Computed values

We ran r2SCAN with half a core hole on the O atom (of those within 4 Å) whose 1s level changes most at an O vacancy (charge 0) in amorphous mixed oxide of indium, gallium and zinc in the atomic proportions 2:1:3 (remark: such values missed their lab check; a learned potential made the glass; some sites may ionize in a larger cell; some sites include a lasting rearrangement of the glass) and found that its scatter (1σ) of the shift of the centroid of the O K-edge absorption (over 27 sites) is 0.19 eV, its shift of the centroid of the O K-edge absorption (relative to the same atom without the defect, mean over the 3 sites where it's bonded to 2 In and 1 Ga) is -0.26 eV, its shift of the centroid of the O K-edge absorption (relative to the same atom without the defect, mean over the 4 sites where it's bonded to 2 In and 2 Zn) is -0.06 eV and its shift of the centroid of the O K-edge absorption (relative to the same atom without the defect, mean over the 5 sites where it's bonded to 1 In, 1 Ga and 2 Zn) is -0.26 eV.